DFT results

* KGaC in P63/mmc: r2SCAN+D3(BJ) calculated electronic band gap 0.39 eV
* Cu2SiSe3 in Imm2, at 1 GPa: HSE06 (remark: doubtful) calculated electronic band gap 0.63 eV
* YHf2N3 in P-3m1: r2SCAN+D3(BJ)-ATM calculated electronic band gap 0.00 eV
* TlInSeCl6 in I-4, -0.8% uniaxial strain along [001]: GW (G0W0 from r2SCAN) calculated electronic band gap 3.73 eV